First-principles data

With optB88-vdW//r²SCAN+rVV10, we obtain for the reaction [C6H5N]H* + MoOF4 → [C6H5N]MoOF3* + HF at a full inhibitor layer of aniline (bound by aniline → C6H6N* + ½ H2; 2.6 per nm²) on bare Mo(110) (1.54 nm² cell) (remark: not checked against measurements) an ETS − E(separated reactants) of 0.29 eV, a ΔE, separated reactants → adsorbed products of -0.96 eV and a net reaction energy with reactants and products at infinite separation of -0.28 eV. Calculations on the reaction Si-O + H2O → Si-OH + H-O of one molecule with one Si-O bond in Zn2SiO4 (amorphous) (averaged over 3 representative bonds) with rev-vdW-DF2 on r²SCAN+rVV10 geometries (remark: barely checked against measurements; a learned potential made the glass; probably about 0.2 eV too low, to judge by coupled cluster on molecules; the search is unsure in glasses with a metal; at some sites the attacked bond doesn't fully break; at some sites it includes a lasting rearrangement of the glass) yield an energy of the transition state with respect to the separated reactants (free molecule and glass) of 1.36 eV. Calculations on the reaction B-O + HF → B-F + H-O of one molecule with one B-O bond in Si28B6P4O75 glass (a borophosphosilicate with Si, B and P in the atomic proportions 14:3:2) (averaged over 3 representative bonds) with r²SCAN+rVV10 (remark: barely checked against measurements; the glass is a bond-switching model; probably about 0.2 eV too low, to judge by coupled cluster on molecules; at some sites the attacked bond doesn't fully break) yield an energy of the transition state with respect to the separated reactants (free molecule and glass) of 0.80 eV and an ETS − E(lowest state of the molecule beside the bond) of 1.34 eV. With rev-vdW-DF2//r²SCAN+rVV10, we obtain for the reaction Ru(EtCp)2 → C14H17Ru* + H* (by C-H scission, on the surface's metal atoms; Ru(EtCp)2 = bis(ethylcyclopentadienyl)ruthenium) at a full inhibitor layer of trimethoxy(propyl)silane (bound by Si(nPr)(OMe)3 → SiC5H13O2* + CH3O*; 1.7 per nm²), less one molecule per cell, on clean (100) surface of TiN (A = 1.78 nm² per cell) (remark: not checked against measurements; a higher saddle may lie on the way; from a constrained structure, not a true saddle; its electronic state is in doubt; other bonds change too) an ETS − E(separated reactants) of 0.41 eV, an ETS − EIS, with the adsorbed state as initial state (IS) of 1.24 eV and a ΔE‡ shift of the TS level by the inhibitor (inhibited − uninhibited, best site on each) of -0.08 eV. Calculations on the reaction Mo(CO)6 → MoC6O6(NH2)* (in which the surface's Si-N bond parts, with what it took from the surface in brackets) at a full inhibitor layer of acetic acid (bound by AcOH + NH2* → C2H3O2* + NH3; 4.3 per nm²) on amorphous Si3N4 film surface with NH2 and NH site densities of 4.3 and 4.3 nm⁻², respectively (A = 1.16 nm² per cell) with optB88-vdW//r²SCAN+rVV10 (remark: not checked against measurements; its edge-sharing tetrahedra may be unusually reactive; one patch of a glass that a learned potential made; the slab has a lower form) yield an ETS − E(separated reactants) of 0.96 eV, an ETS − EIS, with the adsorbed state as initial state (IS) of 1.73 eV, a ΔE‡ shift of the TS level by the inhibitor (inhibited − uninhibited, best site on each) of 0.05 eV and a ΔE, separated reactants → adsorbed products of -0.62 eV. With ωB97M-V//r²SCAN+rVV10, we obtain for the reaction [C6H6N]* + Ru(tmm)(CO)3 → [C6H6N]Ru(tmm)(CO)2* + CO (Ru(tmm)(CO)3 = tricarbonyl(trimethylenemethane)ruthenium) at a full inhibitor layer of aniline (bound by aniline + OH* → C6H6N* + H2O; 4.2 per nm²) on amorphous HfO2 surface with an OH density of 6.7 nm⁻² (A = 1.19 nm² per cell) (remark: not checked against measurements; from a constrained structure, not a true saddle; one patch of a glass that a learned potential made) an ETS − E(separated reactants) of 3.69 eV and an ETS − EIS, with the adsorbed state as initial state (IS) of 4.22 eV. With r²SCAN+rVV10, we obtain for the reaction HfCl4 → HfCl3* + Cl* on disordered RuO2 layer on Ru(0001), with 3.8 OH per nm² (a model of ruthenium's native oxide) (A = 1.57 nm² per cell) (remark: this method missed its lab check on barriers; from a constrained structure, not a true saddle; one patch of a glass that a learned potential made) an ETS − E(separated reactants) of -2.20 eV. With optB88-vdW//r²SCAN+rVV10, we obtain for the reaction [C6H4N3]H* + HfCl4 → [C6H4N3]HfCl3* + HCl at a full inhibitor layer of benzotriazole (bound by benzotriazole → C6H5N3*; 2.0 per nm²) on clean W(110) (A = 1.48 nm² per cell) (remark: not checked against measurements; an unconfirmed saddle) an ETS − E(separated reactants) of 0.22 eV and an ETS − EIS, with the adsorbed state as initial state (IS) of 1.60 eV. Calculations on the reaction Si-H* + Hf(NMe2)4 → Si-Hf(NMe2)3* + HNMe2 (Hf(NMe2)4 = tetrakis(dimethylamido)hafnium) at a full inhibitor layer of butylphosphonic acid (bound by BuPO3H2 + H* → PC4H10O3* + H2; 5.1 per nm²), less one molecule per cell, on Si(100)-(2×1):H with one H per dimer atom (A = 1.18 nm² per cell) with optB88-vdW//r²SCAN+rVV10 (remark: not checked against measurements; a structure isn't fully relaxed; a surface atom is drawn up, over an unknown barrier; from a constrained structure, not a true saddle; its electronic state is in doubt; other bonds change too) yield an ETS − E(separated reactants) of 5.78 eV and an ETS − EIS, with the adsorbed state as initial state (IS) of 6.75 eV. With rev-vdW-DF2//r²SCAN+rVV10, we obtain for the reaction SiMe3(NMe2) → SiMe3* + NMe2* (opening one of the surface's Si-O bonds; SiMe3(NMe2) = (dimethylamino)trimethylsilane) on α-cristobalite SiO2(101) slab terminated with OCH3 at 4.9 groups/nm² (A = 1.63 nm² per cell) (remark: r2SCAN+rVV10 missed its lab check on barriers; a lower path may exist) an ETS − E(separated reactants) of 2.87 eV. With r²SCAN+rVV10, we obtain for the reaction MoO2Cl2 → MoOCl2* + O* at a full inhibitor layer of butanethiol (bound by BuSH → C4H9S* + ½ H2; 5.7 per nm²), less one molecule per cell, on bare Ru(0001) (1.57 nm² cell) (remark: not checked against measurements; the inhibitors move aside, over an unknown barrier; the top may be a constrained point on the way into the layer) an ETS − E(separated reactants) of -0.32 eV and a ΔE‡ shift of the TS level by the inhibitor (inhibited − uninhibited, best site on each) of 2.74 eV. Calculations on the reaction HfCl4 → HfCl3* + Cl* at a full inhibitor layer of 2,2,6,6-tetramethyl-3,5-heptanedione (enol) (bound by Hthd → C11H19O2* + ½ H2; 1.3 per nm²), less one molecule per cell, on clean Cu(111) (A = 1.48 nm² per cell) with rev-vdW-DF2//r²SCAN+rVV10 (remark: not checked against measurements) yield an ETS − E(separated reactants) of -0.91 eV, an ETS − EIS, with the adsorbed state as initial state (IS) of 0.13 eV, a ΔE‡ shift of the TS level by the inhibitor (inhibited − uninhibited, best site on each) of -0.27 eV and a ΔE, separated reactants → adsorbed products of -0.98 eV. With r²SCAN+rVV10, we obtain for the reaction Ti-O + H2 → Ti-H + H-O of one molecule with one Ti-O bond in TiO2 (amorphous) (averaged over 3 representative bonds) (remark: barely checked against measurements; a learned potential made the glass; probably about 0.2 eV too low, to judge by coupled cluster on molecules; the search is unsure in glasses with a metal; reducing the cations instead may be far more favourable; at some sites the attacked bond doesn't fully break; at some sites it includes a lasting rearrangement of the glass) an energy of the transition state with respect to the separated reactants (free molecule and glass) of 2.08 eV. With r²SCAN on r²SCAN+rVV10 geometries, we obtain for the reaction Si-O + HBr → Si-Br + H-O of one molecule with one Si-O bond in Si2N2O (amorphous) (one site picked for a low-lying TS, d(Si–O) = 1.62 Å, ∠Si–O–Si = 120°, attacked Si bound to 2 O + 2 N, leaving O to 2 Si) (remark: barely checked against measurements; a learned potential made the glass; probably about 0.2 eV too low, to judge by coupled cluster on molecules; the attacked bond doesn't fully break; a higher saddle may lie on the way) an energy of the transition state with respect to the separated reactants (free molecule and glass) of 1.26 eV and an ETS − E(lowest state of the molecule beside the bond) of 0.40 eV. Calculations on the reaction Si-N + H2O → Si-OH + H-N of one molecule with one Si-N bond in a-SiCN:H (39 at.% H, Si36N22C28H54) (single site selected for low TS energy: bond length 1.77 Å, attacked Si bound to 2 N and 2 C, leaving N bound to 1 H and 2 Si at 116° and 118° to the breaking bond) with r²SCAN on r²SCAN+rVV10 geometries (remark: barely checked against measurements; the glass is a bond-switching model; probably about 0.2 eV too low, to judge by coupled cluster on molecules; leaves out any barrier to the bond's final parting) yield an energy of the transition state with respect to the separated reactants (free molecule and glass) of 0.53 eV and an ETS − E(lowest state of the molecule beside the bond) of 0.82 eV. With r²SCAN+rVV10, we obtain for the reaction Si-O + HCl → Si-Cl + H-O of one molecule with one Si-O bond in low-k organosilicate glass (SiCOH) with a 2:3 CH3:Si ratio (Si27C18O45H54 supercell) (single typical site: bond length 1.62 Å, Si under attack with 3 O and 1 C neighbors, departing O with 2 Si neighbors and a bond angle of 150°) (remark: barely checked against measurements; the glass is a bond-switching model; probably about 0.2 eV too low, to judge by coupled cluster on molecules) an energy of the transition state with respect to the separated reactants (free molecule and glass) of 1.28 eV and an ETS − E(lowest state of the molecule beside the bond) of 1.69 eV.